Cu4Hf2Se5S (space group Pm) by TASK -> photon energy at which the absorption coefficient reaches 10 μm⁻¹ 2.232 eV, power reflection coefficient at 589 nm 31.03 %, refractive index at a wavelength of 589 nm 3.480, imaginary refractive index (589 nm) 0.336, refractive index at a wavelength of 193 nm 2.085, imaginary refractive index (193 nm) 1.296
CaMgGe (space group P-62m), +2.4% uniaxial strain along [0001], other dimensions held by DFT (r2SCAN) -> photon energy at which the absorption coefficient reaches 10 μm⁻¹ 1.528 eV, power reflection coefficient at 589 nm 57.94 %, refractive index at a wavelength of 589 nm 4.684, imaginary refractive index (589 nm) 3.499, refractive index at a wavelength of 193 nm 0.827, imaginary refractive index (193 nm) 1.895
N (space group P63/mmc) by HSE06+D3 -> photon energy at which the absorption coefficient reaches 10 μm⁻¹ 10.18 eV, power reflection coefficient at 589 nm 2.075 %, refractive index at a wavelength of 589 nm 1.337, imaginary refractive index (589 nm) 0.000, refractive index at a wavelength of 193 nm 1.409, imaginary refractive index (193 nm) 0.000 [experiment: N2 (solid): refractive index = 1.22 (4 K)]
HfGeO4 (space group I41/a), +2.4% biaxial (110) strain at constant perpendicular cell length by hybrid DFT (HSE06) -> photon energy at which the absorption coefficient reaches 10 μm⁻¹ 6.211 eV, power reflection coefficient at 589 nm 11.16 %, refractive index at a wavelength of 589 nm 2.004, imaginary refractive index (589 nm) 0.000, refractive index at a wavelength of 193 nm 2.612, imaginary refractive index (193 nm) 0.283
Lu2NbVO8 (space group C2), at 1.5 GPa by DFT (r2SCAN) -> photon energy at which the absorption coefficient reaches 10 μm⁻¹ 3.464 eV, power reflection coefficient at 589 nm 17.32 %, refractive index at a wavelength of 589 nm 2.426, imaginary refractive index (589 nm) 0.000, refractive index at a wavelength of 193 nm 2.323, imaginary refractive index (193 nm) 1.041
GaAlSTeSe (space group P1), -1% biaxial strain in the (100) plane by hybrid DFT (HSE06) -> photon energy at which the absorption coefficient reaches 10 μm⁻¹ 3.378 eV, power reflection coefficient at 589 nm 20.97 %, refractive index at a wavelength of 589 nm 2.690, imaginary refractive index (589 nm) 0.000, refractive index at a wavelength of 193 nm 2.473, imaginary refractive index (193 nm) 2.244
LaF3 (space group P63/mmc), uniaxially strained by +1% along [0001] by hybrid DFT (HSE06) -> photon energy at which the absorption coefficient reaches 10 μm⁻¹ 9.934 eV, power reflection coefficient at 589 nm 5.511 %, refractive index at a wavelength of 589 nm 1.614, imaginary refractive index (589 nm) 0.000, refractive index at a wavelength of 193 nm 1.712, imaginary refractive index (193 nm) 0.000 [experiment: unstrained LaF3 (P-3c1): refractive index = 1.615 (single crystal, at 442 nm, 300 K)]
CsKO8BrCl (space group R3m) by DFT (PBEsol) -> photon energy at which the absorption coefficient reaches 10 μm⁻¹ 4.906 eV, power reflection coefficient at 589 nm 7.282 %, refractive index at a wavelength of 589 nm 1.739, imaginary refractive index (589 nm) 0.000, refractive index at a wavelength of 193 nm 2.160, imaginary refractive index (193 nm) 0.098
MnGaNO (space group Pca21) by AM05 (remark: not the ground state) -> photon energy at which the absorption coefficient reaches 10 μm⁻¹ 3.266 eV, power reflection coefficient at 589 nm 18.22 %, imaginary refractive index (589 nm) 0.198, refractive index at a wavelength of 193 nm 2.142, imaginary refractive index (193 nm) 1.188
Hf2ZrPbO8 (space group P-42m) by mBEEF -> photon energy at which the absorption coefficient reaches 10 μm⁻¹ 3.288 eV, power reflection coefficient at 589 nm 17.23 %, refractive index at a wavelength of 589 nm 2.419, imaginary refractive index (589 nm) 0.000, refractive index at a wavelength of 193 nm 2.583, imaginary refractive index (193 nm) 0.846
ZnS (space group P63/mmc) by DFT (r2SCAN) -> photon energy at which the absorption coefficient reaches 10 μm⁻¹ 3.526 eV, power reflection coefficient at 589 nm 16.56 %, refractive index at a wavelength of 589 nm 2.373, imaginary refractive index (589 nm) 0.000, refractive index at a wavelength of 193 nm 2.214, imaginary refractive index (193 nm) 1.539 [experiment: ZnS (cubic, F-43m): refractive index = 2.36 (polycrystal, at 600 nm, CVD, hot isostatically pressed, multispectral grade)]
Ag3HfF7 (space group R3m) by revTPSS -> photon energy at which the absorption coefficient reaches 10 μm⁻¹ 2.897 eV, power reflection coefficient at 589 nm 10.75 %, refractive index at a wavelength of 589 nm 1.960, imaginary refractive index (589 nm) 0.152, refractive index at a wavelength of 193 nm 1.808, imaginary refractive index (193 nm) 0.452
ordered Al0.75Ga0.25O (space group C2), biaxial ε_∥ = -1%, (001) plane by DFT (r2SCAN) -> photon energy at which the absorption coefficient reaches 10 μm⁻¹ 2.882 eV, power reflection coefficient at 589 nm 13.92 %, refractive index at a wavelength of 589 nm 2.190, imaginary refractive index (589 nm) 0.000, refractive index at a wavelength of 193 nm 1.922, imaginary refractive index (193 nm) 0.635
PbMg2Cl6 (space group P-31m), +3.38% shear strain between [1-100] and [11-20] by DFT (LDA) -> photon energy at which the absorption coefficient reaches 10 μm⁻¹ 4.154 eV, power reflection coefficient at 589 nm 12.93 %, refractive index at a wavelength of 589 nm 2.123, imaginary refractive index (589 nm) 0.000, refractive index at a wavelength of 193 nm 1.352, imaginary refractive index (193 nm) 0.911
Mg8Si3GeO16 (space group Pm) by DFT (r2SCAN) -> photon energy at which the absorption coefficient reaches 10 μm⁻¹ 6.063 eV, power reflection coefficient at 589 nm 6.336 %, refractive index at a wavelength of 589 nm 1.673, imaginary refractive index (589 nm) 0.000, refractive index at a wavelength of 193 nm 1.893
ordered Ga0.4Al0.6P (space group Cm) by r2SCAN0 -> photon energy at which the absorption coefficient reaches 10 μm⁻¹ 4.691 eV, power reflection coefficient at 589 nm 21.75 %, refractive index at a wavelength of 589 nm 2.748, imaginary refractive index (589 nm) 0.000, refractive index at a wavelength of 193 nm 3.409, imaginary refractive index (193 nm) 3.539
Cs4Sr2Cl4IBr3 (space group Amm2) by MGGAC -> photon energy at which the absorption coefficient reaches 10 μm⁻¹ 6.516 eV, refractive index at a wavelength of 193 nm 2.103
SrHfS3 (space group R-3) by hybrid DFT (HSE06) -> photon energy at which the absorption coefficient reaches 10 μm⁻¹ 3.634 eV, power reflection coefficient at 589 nm 17.84 %, refractive index at a wavelength of 589 nm 2.463, imaginary refractive index (589 nm) 0.000, refractive index at a wavelength of 193 nm 2.346, imaginary refractive index (193 nm) 1.080
TlVBr6 (space group F-43m) by DFT (r2SCAN) -> photon energy at which the absorption coefficient reaches 10 μm⁻¹ 1.004 eV, power reflection coefficient at 589 nm 6.533 %, imaginary refractive index (589 nm) 0.386, refractive index at a wavelength of 193 nm 1.284, imaginary refractive index (193 nm) 0.660
RbICl6 (space group R-3m) by DFT (PBEsol) -> photon energy at which the absorption coefficient reaches 10 μm⁻¹ 2.039 eV, refractive index at a wavelength of 589 nm 3.654, refractive index at a wavelength of 193 nm 1.266, imaginary refractive index (193 nm) 0.000
Li4CdN2 (space group C2/m), biaxial ε_∥ = +1.2%, (0001) plane by DFT (r2SCAN) -> photon energy at which the absorption coefficient reaches 10 μm⁻¹ 2.252 eV, power reflection coefficient at 589 nm 28.12 %, refractive index at a wavelength of 589 nm 3.237, refractive index at a wavelength of 193 nm 1.420, imaginary refractive index (193 nm) 1.107
K2TiBr4I2 (space group C2/m), at 1.5 gigapascals by hybrid DFT (HSE06) -> photon energy at which the absorption coefficient reaches 10 μm⁻¹ 2.430 eV, power reflection coefficient at 589 nm 17.91 %, refractive index at a wavelength of 589 nm 2.467, imaginary refractive index (589 nm) 0.003, refractive index at a wavelength of 193 nm 1.943, imaginary refractive index (193 nm) 0.515
MgCdPb2O4 (space group Pmm2), lattice fixed to that of MgCdSn2O4 by TASK -> photon energy at which the absorption coefficient reaches 10 μm⁻¹ 2.387 eV, power reflection coefficient at 589 nm 20.75 %, refractive index at a wavelength of 589 nm 2.673, imaginary refractive index (589 nm) 0.033, refractive index at a wavelength of 193 nm 2.005, imaginary refractive index (193 nm) 1.254
Ga4Al4P5As3 (space group Pmm2), at 2 gigapascals by DFT (PBEsol) -> photon energy at which the absorption coefficient reaches 10 μm⁻¹ 2.602 eV, power reflection coefficient at 589 nm 33.81 %, refractive index at a wavelength of 589 nm 3.777, imaginary refractive index (589 nm) 0.093, refractive index at a wavelength of 193 nm 1.250, imaginary refractive index (193 nm) 2.850